Simulation summary

[RPBE+D4] diffusion of the Si self-interstitial along the coincidence interface of B20 CoSi(001) with two sheets of graphene, matched at 4:15 surface cells, rotated by 15°, graphene strained by 0.8% and -3% (remark: the same calculation in r2SCAN missed its lab check; an idealized interface; the defect's lowest form includes an antisite, and might come apart; not relaxed in its magnetic state; the interface was relaxed in a higher electronic state): migration barrier (along [100]) = 1.50 eV, migration barrier (along [010]) = 0.59 eV, migration barrier in the easiest direction minus the bulk's = -0.11 eV, migration barrier in the easiest direction minus the bulk's, plus the segregation energy = -5.34 eV
[RPBE on r2SCAN geometries] dimolybdenum nitride (I4_1/amd), titanium diffusion via vacancies, substitutional on the Mo site, paired with V_Mo (remark: not checked against measurements; the host's order may not be its lowest; the perfect host can distort, which makes this less sure; the ideal crystal is unstable in this method; a lower path may be missing; activation energies built on it missed their lab check): migration barrier (within the (001) plane) = 2.47 eV, upper bound on the migration barrier (in all three dimensions) = 2.52 eV, top of the highest hop in which the guest moves (above the lowest guest-vacancy pair) = 2.12 eV
[optB86b-vdW on r2SCAN geometries] tungsten disilicide (I4/mmm), Ni_i migration (remark: not checked against measurements; a lower path may be missing): migration barrier (within the (001) plane) = 3.77 eV, upper bound on the migration barrier (in all three dimensions) = 3.89 eV
[PBEsol] the Si vacancy on Ni/Si-terminated δ-Ni2Si(001), ideal cut, lowest-energy termination (remark: the same calculation in r2SCAN missed its lab check on pure metals' adatoms; its lowest form is Si vacancy plus Ni vacancy plus Ni adatom; a lower form of the defect may exist; may not be converged with the cell's size; this ideal face wouldn't be stable in equilibrium): migration barrier (along [010]) = 0.92 eV, saddle-point energy relative to the unreconstructed defect (along [010]) = 0.88 eV
[PBEsol] IGZO (P2/m), Pt_i migration, with its cations ordered, path: the lowest for long-range travel along one line, charge +2 (remark: not checked against measurements): migration barrier = 2.05 eV
[DD-r2SCAN] 4H-SiC (P63mc), B migration by the vacancy mechanism, path: the lowest for long-range travel within one plane, on Si's site, paired with a vacancy of Si, charge 0 (remark: not checked against measurements): migration barrier = 6.65 eV
[RPBE on r2SCAN geometries] osmium (P6_3/mmc), osmium vacancy hopping, self-diffusion (remark: not checked against measurements): migration barrier (within the (001) plane) = 2.99 eV, upper bound on the migration barrier (in all three dimensions) = 3.16 eV
[RPBE on r2SCAN geometries] dimolybdenum carbide (Pbcn), molybdenum vacancy hopping, self-diffusion, lattice parameters a < c < b (remark: not checked against measurements; activation energies built on it missed their lab check): migration barrier (within the (010) plane) = 2.48 eV, upper bound on the migration barrier (in all three dimensions) = 2.72 eV
[HSE06] diamond cubic Si (Fd-3m), Zn migration by the interstitial mechanism, path: the lowest for long-range travel, charge +2: migration barrier = 0.42 eV
[r2SCAN] Si adatom on the mixed Pd/Si-terminated Pd2Si(10-10) surface (Fe2P structure), most stable termination, unreconstructed (remark: this method missed its lab check on pure metals' adatoms; the crystal distorts easily, so it may depend on the cell): migration barrier (along [001]) = 0.79 eV, activation energy of diffusion, formation plus migration (along [001], stoichiometric crystal at 300 °C) = 1.44 eV, migration barrier counted from the lowest metastable state on its path (along [001]) = 0.52 eV, migration barrier (across [001]) = 0.87 eV, activation energy of diffusion, formation plus migration (across [001], stoichiometric crystal at 300 °C) = 1.52 eV
[r2SCAN] cobalt disilicide (Fm-3m), Sn_i migration (remark: not checked against measurements): migration barrier (in all three dimensions) = 2.82 eV, solution energy at the highest saddle (against bulk Sn) = 6.01 eV
[PBEsol on r2SCAN geometries] RuAl (Pm-3m), Mg migration by the vacancy mechanism, on Ru's site, paired with a vacancy of Ru (remark: not checked against measurements; an upper bound; activation energies built on it missed their lab check): migration barrier (in all three dimensions) = 2.40 eV, top of the highest hop in which the guest moves (above the lowest guest-vacancy pair) = 1.61 eV